Q: What does RPBE give for diffusion of the Ni vacancy along the coincidence interface of NiAl(110) with O-terminated α-quartz SiO2(0001) (matched at 15:8 surface cells, rotated by 30°, SiO2 strained by 2.9% and 0.8%) (remark: the same calculation in r2SCAN missed its lab check; an idealized interface)?
A: The energy of the defect at the boundary minus that of the same defect in bulk NiAl is -1.06 eV.

Q: What does DFT (r2SCAN) give for substitutional Nb–V_Ni pair diffusion along the Σ3 (112)[11̄0] symmetric tilt grain boundary in CsCl-type NiAl (remark: not checked against measurements)?
A: The energy of the defect at the boundary minus that of the same defect in bulk NiAl is -0.87 eV.